Calculated properties

Hf3Se5Te [Cm, No. 8] by optB86b-vdW (remark: doubtful) -> near-Fermi-level density of states (DOS, window half-width ≈ 0.2 eV) 0.100 states/eV per atom